DFT results

Compound, System, Method, Remark, Mean N-Cu bond length to the surface [angstrom], Mean Q_Bader of a molecule's largest adsorbed fragment [e], Change in the cell's dipole moment from the uninhibited surface (positive if its positive end points outward) [e Å]
clean Cu(111), "full inhibitor layer of butylamine (bound by BuNH2 → C4H10N* + ½ H2), supercell area 1.48 nm², surface density 6.1 molecules per nm²", r2SCAN+rVV10, the full layer is unfavourable at 200 °C and 100 Pa, 1.99, -0.48, 1.58